Q: What does HSE06+D3 give for a sheet of ordered HfS1.25Se0.25Te0.5 (Pm, #6) (thickness of 2 layers) (remark: doubtful)?
A: The electron affinity χ is 4.8 eV.

Task: estimate the HSE12 result for the (010) surface plane of ordered Mg0.5Cd0.5S (Pna21, #33) (12.2 Å slab).
Answer: electron affinity χ 3.4 eV

Task: estimate the HSEsol result for a sheet of PbB2O3F2 (P31m, #157) (1 ML) (remark: doubtful).
Answer: electron affinity χ 7.0 eV

Q: What does TASK give for a (11-20) film of potassium copper telluride KCuTe (~11 Å thick, indexed on the ordered crystal's axes, outermost K replaced by Cs)?
A: The electron affinity χ is 0.6 eV.

Q: What does optB88-vdW give for the (010) surface of Li2O (Pnma) (7.7 Å film)?
A: The electron affinity χ is 1.6 eV.

Task: estimate the LDA result for a sheet of hafnium platinum selenide Hf3PtSe8 (C2/m, #12) (thickness of 2 layers).
Answer: electron affinity χ 5.1 eV

Q: What does HSE12s give for the (11-20) surface plane of thorium copper phosphide ThCu2P2 (P-3m1, #164) (4.0 Å slab)?
A: The electron affinity χ is 2.7 eV.

Task: estimate the GGA-PBEsol result for the (110) surface plane of δ-lithium aluminum oxide (8.2 Å slab).
Answer: electron affinity χ 2.1 eV

Task: estimate the HISS+SOC result for the (100) surface of BaMgS2 (Pnma) (7.1 Å film).
Answer: electron affinity χ 3.1 eV

Task: estimate the r²SCAN result for a sheet of W2SnS4Se2 (remark: doubtful).
Answer: electron affinity χ 5.2 eV

Task: estimate the HLE16 result for the (001) surface of CuPbAsO4 (P-1) (15.0 Å film).
Answer: electron affinity χ 5.6 eV

Q: What does HSE03 give for a sheet of Sb2SSe2 (R3m, #160) (1 ML) (remark: doubtful)?
A: The electron affinity χ is 5.1 eV.

Task: estimate the TASK result for the (100) surface plane of yttrium scandium nitride Y2Sc5N7 (C2/m, #12) (10.2 Å slab).
Answer: electron affinity χ 1.1 eV

Task: estimate the TASK result for the (100) surface plane of MgZn2S2Te (Imm2, #44) (6.0 Å slab).
Answer: electron affinity χ 2.4 eV

Q: What does HSE give for the (11-20) surface of Ga3B2P3Sb2 (R3m) (7.5 Å film)?
A: The electron affinity χ is 4.0 eV.

Q: What does r2SCAN+rVV10 give for the (110) surface plane of CaIrO3-type magnesium metagermanate (10.8 Å slab)?
A: The electron affinity χ is 3.8 eV.

Task: estimate the HSE result for the (101) surface plane of Rb2OsCl4Br2 (I4/mmm, #139) (11.6 Å slab) (remark: doubtful: this k-mesh is coarse for a metal).
Answer: electron affinity χ 4.6 eV

Task: estimate the HSE result for the (001) surface plane of gadolinium disulfide (P21/c, #14) (15.5 Å slab).
Answer: electron affinity χ 3.8 eV

Q: What does HISS give for the (11-20) surface plane of rhombohedral strontium uranate (5.8 Å slab)?
A: The electron affinity χ is 1.9 eV.

Q: What does rev-vdW-DF2 give for the (010) surface of Cd2HgS2Se (Imm2) (6.3 Å film)?
A: The electron affinity χ is 4.5 eV.

Q: What does GGA-PBEsol give for the (10-11) surface of PbHfO3 (R-3) (13.9 Å film)?
A: The electron affinity χ is 2.7 eV.

Task: estimate the r²SCAN result for the (110) surface of HfNiGe (F-43m) (12.3 Å film).
Answer: electron affinity χ 4.0 eV

Q: What does GGA-PBEsol give for the (110) surface plane of strontium diphosphate (C2/m, #12) (5.7 Å slab)?
A: The electron affinity χ is 1.5 eV.

Task: estimate the GGA-PBEsol result for the (110) surface of zinc-blende BP (F-43m) (19.2 Å film).
Answer: electron affinity χ 5.2 eV

Task: estimate the HISS result for the (100) surface plane of Rb2VCl3F (Immm, #71) (4.2 Å slab) (remark: not the ground state).
Answer: electron affinity χ 1.2 eV

Task: estimate the LDA result for a sheet of Sb2STe2 (remark: doubtful).
Answer: electron affinity χ 4.8 eV

Q: What does r²SCAN give for the (10-10) surface plane of Cd6S2Se3Te (P31m, #157) (6.4 Å slab)?
A: The electron affinity χ is 3.8 eV.

Task: estimate the HLE16 result for the (100) surface of Mg2CdSe2Te (Cmc21) (19.6 Å film).
Answer: electron affinity χ 4.1 eV

Task: estimate the vdW-DF3-opt2 result for the (100) surface plane of Ge3Si2C (I-4m2, #119) (H-passivated thin film, t = 5.5 Å).
Answer: electron affinity χ 3.9 eV

Task: estimate the HSE06+D3 result for a sheet of Sc2BiSbTe6 (Cm, #8) (thickness of 2 layers) (remark: doubtful).
Answer: electron affinity χ 4.3 eV

Q: What does r²SCAN give for the (100) surface plane of Tl2CdGeS4 (I-42m, #121) (7.7 Å slab)?
A: The electron affinity χ is 4.7 eV.

Task: estimate the LAK result for the (001) surface plane of ordered Si0.5Sn0.5 (P4322, #95) (H-passivated thin film, t = 8.9 Å).
Answer: electron affinity χ 3.4 eV